compound; case; theory; remark; energy measured from that of the AbA BaB registry [meV per unit cell]; vertical distance between the nearest atomic planes of adjacent layers [Å]; change in electrostatic potential from the bottom vacuum to the top vacuum [mV]
bilayer of H-MoSeTe (Se-Mo-Te from the bottom) with its upper layer shifted 5/12 of the cell's long diagonal from AbA AcA stacking; sites lettered from the bottom, anions in capitals, AbA BaB is at 1/3; r²SCAN+rVV10; not checked against measurements; 12.30; 3.454; 1437.8